Computed values

cubic Co2FeSi (space group Fm-3m, #225) / r2SCAN / orientation-averaged linear CTE (1000 K): 8.9 ppm/°C / orientation-averaged linear CTE (1300 K): 8.8 ppm/°C
hexagonal Ca2Mg2CuP3 (space group P6_3/mmc, #194), electron carriers / r²SCAN with spin–orbit coupling (remark: The undoped crystal's own electrons and holes change the coefficient by 10 μV/K or more up to 10¹⁹ per cm³ at 900 K, and the second set's often at heavier doping and lower temperature too. Those values hang on the gap, and on giving electrons and holes the same relaxation time. r2SCAN usually makes a gap too narrow. HSE06 gives these bands a gap of 1.15 eV) / Seebeck coefficient S at T = 300 K and doping concentration 1e+18 cm⁻³: -508 uV/K / Seebeck coefficient S at T = 300 K and doping concentration 1e+19 cm⁻³: -312 uV/K / Seebeck coefficient S at T = 300 K and doping concentration 1e+20 cm⁻³: -132 uV/K / Seebeck coefficient S at T = 300 K and doping concentration 1e+21 cm⁻³: -44 uV/K